Pb3ZnS3Te (space group R3m)
functional: r²SCAN
frequency of the lowest Γ-point optical mode (negative values denote imaginary frequencies): 32.39 cm^-1

Pd-Al compound Pd7Al (space group Fm-3m, no. 225)
functional: GFN1-xTB (tight binding)
frequency of the lowest Γ-point optical mode (negative values denote imaginary frequencies): 65.99 cm^-1

TiNH (space group F-43m, no. 216), +3% shear strain between [001] and [110]
functional: HSE
frequency of the lowest Γ-point optical mode (negative values denote imaginary frequencies): 187.3 cm^-1

chalcopyrite BeSiN2 (space group I-42d, no. 122), +1% biaxial strain in the (110) plane
functional: GGA-PBEsol
frequency of the lowest Γ-point optical mode (negative values denote imaginary frequencies): 430.6 cm^-1
orientation-averaged phonon thermal conductivity at room temperature: 159.9 W/(m K)
phonon thermal conductivity perpendicular to the c-axis at room temperature: 149.8 W/(m K)
c-axis component of the lattice thermal conductivity tensor at room temperature: 180.1 W/(m K)
mean phonon thermal conductivity κph at room temperature, excluding phonon-isotope scattering: 167.0 W/(m K)

indium carbide In2C3 (space group C2/m, no. 12)
functional: r²SCAN
frequency of the lowest Γ-point optical mode (negative values denote imaginary frequencies): -83.06 cm^-1

MgAu2SiSe4 (space group Pmn21, no. 31)
functional: r²SCAN
frequency of the lowest Γ-point optical mode (negative values denote imaginary frequencies): 25.49 cm^-1
direction-averaged optical dielectric constant: 6.961
static refractive index n(0) averaged over directions: 2.639

InAl3AsSb3 (space group Cm)
functional: PET-OMat-S (machine-learned potential)
frequency of the lowest Γ-point optical mode (negative values denote imaginary frequencies): 37.19 cm^-1

Ca-Hf-Pt compound CaHf2Pt2 (space group I4/mmm, no. 139)
functional: PET-OMat-S (machine-learned potential)
frequency of the lowest Γ-point optical mode (negative values denote imaginary frequencies): 105.5 cm^-1

zinc gadolinium platinum germanide ZnGdPtGe2 (space group I-4m2, no. 119)
functional: SevenNet-l3i5 (machine-learned potential)
frequency of the lowest Γ-point optical mode (negative values denote imaginary frequencies): -53.04 cm^-1

barium cobalt germanide BaCo2Ge2 (space group I4/mmm, no. 139)
functional: MACE-MPA-0 (machine-learned potential)
frequency of the lowest Γ-point optical mode (negative values denote imaginary frequencies): 92.28 cm^-1

Ba5MgS6 (space group C2/m)
functional: r2SCAN+D3(BJ)-ATM
frequency of the lowest Γ-point optical mode (negative values denote imaginary frequencies): -44.51 cm^-1
direction-averaged optical dielectric constant: 4.611
static refractive index n(0) averaged over directions: 2.147

wurtzite ZnO (space group P63mc)
functional: GGA-PBEsol
frequency of the lowest Γ-point optical mode (negative values denote imaginary frequencies): 94.74 cm^-1
orientation-averaged phonon thermal conductivity at room temperature: 48.71 W/(m K)
phonon thermal conductivity perpendicular to the c-axis at room temperature: 46.80 W/(m K)
c-axis component of the lattice thermal conductivity tensor at room temperature: 52.52 W/(m K)
mean phonon thermal conductivity κph at room temperature, excluding phonon-isotope scattering: 54.20 W/(m K)
measured: thermal conductivity 60 W/(m K) (wurtzite, 300 K), thermal conductivity 60 W/(m K) (wurtzite, in the basal plane), thermal conductivity 54 W/(m K) (single crystal, along c, 300 K)

Sc2TiC2 (space group C2/c)
functional: GGA-PBEsol
frequency of the lowest Γ-point optical mode (negative values denote imaginary frequencies): 139.4 cm^-1

tin zinc telluride SnZn4Te5 (space group Imm2, no. 44)
functional: GGA-PBEsol
frequency of the lowest Γ-point optical mode (negative values denote imaginary frequencies): 16.36 cm^-1

Ca2BiSb2 (space group Immm), +2.4% biaxial strain in the (100) plane, other dimensions held
functional: r²SCAN
frequency of the lowest Γ-point optical mode (negative values denote imaginary frequencies): 59.28 cm^-1

Ta-W-Ru-Co compound TaWRu3Co3 (space group P4mm, no. 99)
functional: GGA-PBEsol
frequency of the lowest Γ-point optical mode (negative values denote imaginary frequencies): 123.1 cm^-1
phonon-induced electrical resistivity parallel to the basal plane at room temperature: 14.21 micro-ohm cm
phonon-limited resistivity along the c axis at room temperature: 22.90 micro-ohm cm
λ: 0.331
mean free path of electrons at room temperature: 6.531 nm

dolomite-type BaB2SnO6, -1.5% biaxial strain in the (0001) plane
functional: GGA-PBEsol
frequency of the lowest Γ-point optical mode (negative values denote imaginary frequencies): 87.66 cm^-1
direction-averaged optical dielectric constant: 3.294
static refractive index n(0) averaged over directions: 1.815
birefringence Δn (ne − no): -0.102

cesium sodium cadmium telluride CsNaCdTe2 (space group I-4m2, no. 119)
functional: PET-OMAD-S (machine-learned potential)
frequency of the lowest Γ-point optical mode (negative values denote imaginary frequencies): 43.90 cm^-1

HgCd3S3Se (space group R3m, no. 160)
functional: r²SCAN
frequency of the lowest Γ-point optical mode (negative values denote imaginary frequencies): 21.73 cm^-1

In4GaP4As (space group Imm2, no. 44)
functional: HSE
frequency of the lowest Γ-point optical mode (negative values denote imaginary frequencies): 51.12 cm^-1

InGa2AlSb2As2 (space group Cm, no. 8), -3% uniaxial strain along [001], other dimensions held
functional: GGA-PBEsol
frequency of the lowest Γ-point optical mode (negative values denote imaginary frequencies): 41.16 cm^-1

Ca2Pd4SiGeAs2 (space group Amm2, no. 38)
functional: GGA-PBEsol
frequency of the lowest Γ-point optical mode (negative values denote imaginary frequencies): 73.50 cm^-1

Ti4C2GeZn (space group P-6m2, no. 187)
functional: SevenNet-l3i5 (machine-learned potential)
frequency of the lowest Γ-point optical mode (negative values denote imaginary frequencies): 76.93 cm^-1

lanthanum yttrium molybdenum nitride LaYMo2N6 (space group Pm, no. 6), +1.2% uniaxial strain along [001]
functional: r²SCAN
frequency of the lowest Γ-point optical mode (negative values denote imaginary frequencies): 56.11 cm^-1
direction-averaged optical dielectric constant: 7.248
static refractive index n(0) averaged over directions: 2.692